Calculated properties

Within r²SCAN+rVV10, ZrOF2 in Pca21 is found to have a convex hull distance ΔE_hull of 52 meV per atom, a cohesive energy Ec of 6.58 eV/atom and a volumetric mass density of 4.92 g/cc. K3Rh2Cl9 in P63/mmc was studied in r²SCAN with spin–orbit coupling, where its spin splitting ΔEVB equals 0.00 meV, its linear-in-k valence-band spin-splitting parameter equals 0.00 eV Å, its conduction-band spin splitting Δc equals 0.00 meV and its SOC-induced spin-splitting parameter α (conduction band) equals 0.00 eV Å.